Simulation summary

LaSc<sub>3</sub>Zn<sub>4</sub> (P4/mmm), neutral scandium vacancy defect (VSc) (site 2 of 3), 32-atom cell, chemical potentials of the pure elements | r2SCAN | defect formation energy: 1.6 eV
Cu<sub>7</sub>Zn (Fm-3m), neutral copper vacancy defect (VCu) (next to 10 Cu and 2 Zn), 32-atom host supercell, Cu-rich regime | r2SCAN+D3(BJ)-ATM | defect formation energy: 1.1 eV
YInSe<sub>3</sub> (R-3), neutral indium self-interstitial (In<sub>i</sub>), 30-atom cell, chemical potentials of the pure elements | r2SCAN | defect formation energy: 1.3 eV
GaAl2N2As (P1), neutral Cu interstitial, 24-atom cell, from the pure elements | PET-OMAD-S (machine-learned potential) | defect formation energy: 1.9 eV
Al<sub>2</sub>AsSb (R-3m), neutral hydrogen interstitial (H<sub>i</sub>), 28-atom cell, chemical potentials of the pure elements | r2SCAN+SOC (remark: doubtful: it includes the strain energy of another functional's geometry) | defect formation energy: 0.9 eV
Ni6AuCu2Sn3 (I4/mmm), neutral H interstitial, 24-atom cell, from the pure elements | PBEsol | defect formation energy: 0.3 eV
Mg<sub>2</sub>PdO<sub>4</sub> (Imma), neutral magnesium vacancy defect (VMg) (4-fold site), 56-atom cell, chemical potentials of the pure elements | HSE06 (remark: doubtful: it includes the strain energy of another functional's geometry) | defect formation energy: 8.8 eV
Y<sub>2</sub>Zn<sub>2</sub>In (P4/mbm), neutral indium-on-yttrium antisite (InY), 30-atom cell, chemical potentials of the pure elements | PBEsol | defect formation energy: 1.0 eV
Lu<sub>5</sub>Rh<sub>3</sub> (P6<sub>3</sub>/mcm), neutral lutetium vacancy defect (VLu) (3-fold site), 32-atom host supercell, Rh-rich regime | r2SCAN | defect formation energy: 1.3 eV
Mg5Rh4Ga2 (P-1), neutral Rh vacancy (11-fold site), 33-atom cell, from the pure elements | HSE06 (remark: doubtful: it includes the strain energy of another functional's geometry) | defect formation energy: 2.2 eV
Cd<sub>5</sub>S<sub>2</sub>Te<sub>3</sub> (Imm2), neutral tellurium vacancy defect (VTe) (site 1 of 2), 30-atom cell, chemical potentials of the pure elements | r2SCAN+SOC (remark: doubtful: it includes the strain energy of another functional's geometry) | defect formation energy: 2.7 eV
Fe<sub>6</sub>GeSi (P4/mmm), neutral iron-on-germanium antisite (FeGe), 32-atom cell, chemical potentials of the pure elements | SCAN+rVV10 (remark: doubtful: it includes the strain energy of another functional's geometry) | defect formation energy: 1.0 eV
KBaVF6 (P3m1), neutral F vacancy (site 1 of 2), 27-atom cell, from the pure elements | PBEsol | defect formation energy: 5.2 eV
Zr2TaMoC4 (P1), neutral Mo-on-Zr antisite (site 1 of 2), 32-atom cell, from the pure elements | r2SCAN | defect formation energy: 2.2 eV
Ta6Nb (R-3), neutral Nb-on-Ta antisite, 35-atom cell, Ta-rich | HSE06 (remark: doubtful: it includes the strain energy of another functional's geometry) | defect formation energy: 0.0 eV
HfNb<sub>2</sub>VC<sub>4</sub> (I4/mmm), neutral hafnium vacancy defect (Va<sub>Hf</sub>), 32-atom cell, chemical potentials of the pure elements | PBEsol | defect formation energy: 6.3 eV
WIrRh2 (Amm2), neutral Rh-on-W antisite (site 1 of 2), 32-atom cell, from the pure elements | PET-OMAD-S (machine-learned potential) | defect formation energy: 1.6 eV
In<sub>5</sub>GaS<sub>8</sub> (I-4), neutral sulfur vacancy defect (VS) (next to 1 Ga and 3 In), 28-atom cell, chemical potentials of the pure elements | LDA (remark: doubtful: it includes the strain energy of another functional's geometry) | defect formation energy: 2.1 eV
Hf<sub>3</sub>TiSe<sub>8</sub> (R-3m), neutral oxygen interstitial (O<sub>i</sub>), 24-atom cell, chemical potentials of the pure elements | rev-vdW-DF2 | defect formation energy: -2.1 eV
MgZnSe2 (Cm), neutral Se vacancy (next to 4 Zn), under +0.8% of biaxial strain in the (10-10) plane ({211} on the underlying cubic axes), 32-atom cell, from the pure elements | LAK (remark: doubtful: it includes the strain energy of another functional's geometry) | defect formation energy: 3.8 eV
YSc2InN (P4/mmm), neutral H interstitial, 30-atom cell, from the pure elements | vdW-DF3-opt2 (remark: doubtful: it includes the strain energy of another functional's geometry) | defect formation energy: 0.0 eV
Hf<sub>4</sub>CrN<sub>5</sub> (R-3m), neutral nitrogen vacancy defect (VN) (site 1 of 3), 40-atom cell, chemical potentials of the pure elements | r2SCAN | defect formation energy: 3.2 eV
kingstonite (Rh<sub>3</sub>S<sub>4</sub>) (C2/m), neutral rhodium-on-sulfur antisite (RhS) (site 2 of 4), 42-atom host supercell, S-rich regime | HSE06 (remark: doubtful: it includes the strain energy of another functional's geometry) | defect formation energy: 5.5 eV
LiCa<sub>2</sub>RuO<sub>6</sub> (P2<sub>1</sub>/c), neutral lithium vacancy defect (VLi), 40-atom cell, chemical potentials of the pure elements | PET-OMat-S (machine-learned potential) | defect formation energy: 4.1 eV
LaAuSTe (Pbcm), neutral Te interstitial, 32-atom cell, from the pure elements | PBEsol | defect formation energy: 2.3 eV
Ti5CN4 (I4/mmm), neutral Ti vacancy (next to 4 C and 2 N), 50-atom cell, from the pure elements | r2SCAN+rVV10 | defect formation energy: 5.8 eV
CoPtZn<sub>2</sub> (P4/mmm), neutral cobalt vacancy defect (VCo), 32-atom cell, chemical potentials of the pure elements | r2SCAN+rVV10 | defect formation energy: 0.8 eV
Pt<sub>5</sub>Cu<sub>6</sub> (P1), neutral boron interstitial (B<sub>i</sub>), 33-atom host supercell, Pt-rich regime | BEEF-vdW (remark: doubtful: it includes the strain energy of another functional's geometry) | defect formation energy: 0.8 eV
La<sub>3</sub>IrAu (Cmcm), neutral iridium vacancy defect (VIr), 30-atom cell, chemical potentials of the pure elements | r2SCAN | defect formation energy: 2.4 eV
CsKCd<sub>2</sub>P<sub>2</sub> (P-3m1), neutral cesium vacancy defect (VCs), 24-atom cell, chemical potentials of the pure elements | vdW-DF-cx (remark: doubtful: it includes the strain energy of another functional's geometry) | defect formation energy: 2.6 eV
NbMoNi<sub>2</sub>Al<sub>4</sub> (P-4m2), neutral molybdenum vacancy defect (VMo), 32-atom cell, chemical potentials of the pure elements | SevenNet-0 (machine-learned potential) | defect formation energy: 0.4 eV
NiAu<sub>4</sub>Cu<sub>3</sub>Sn<sub>4</sub> (Pmmm), neutral tin self-interstitial (Sn<sub>i</sub>), 24-atom cell, chemical potentials of the pure elements | r2SCAN (remark: doubtful: a label or description may not fit the structure that was computed) | defect formation energy: 2.4 eV